Calculated properties

orthorhombic NiCuB (space group Fdd2) | GGA-PBE | ΔH_f: -0.03 eV/atom
tetragonal TaRu2Al (space group P4/mmm), -1.5% [100] uniaxial strain | PET-OMAD-S (machine-learned potential) | strain energy per atom: 3.497 meV per atom | uniaxial tensile stress (negative in compression): -5.218 GPa
InWO3 (space group Pm-3m), +0.75% uniaxial strain along [001] | GGA-PBEsol | strain energy per atom: 0.748 meV per atom | uniaxial tensile stress (negative in compression): 2.421 GPa
cubic SnS2 (space group Fd-3m) | LDA (remark: doubtful: it includes the strain energy of another functional's geometry) | ΔH_f: -0.51 eV/atom [experiment: SnS2 (berndtite, P-3m1): formation enthalpy = -40 kcal/mol]
monoclinic CoNiGeSi (space group Pm), -2.4% [100] uniaxial strain | RPBE | DOS near E_F (about ±0.2 eV): 0.374 states/eV per atom | strain energy per atom: 2.195 meV per atom | uniaxial tensile stress (negative in compression): -2.515 GPa
trigonal Bi6Te5Se (space group P3m1) | PET-OMAD-S+D3(BJ) (machine-learned potential) | ΔH_f: -0.22 eV/atom
tetragonal PtCuAl4 (space group P4/mmm), under 2.5 GPa | GGA-PBEsol | mean atomic volume: 16.4 A^3/atom
Cd4TeS3 (space group P-43m), +2.4% uniaxial strain along [111] | PET-MAD-S 1.6+D3(BJ) (machine-learned potential) | mean atomic volume: 27.4 A^3/atom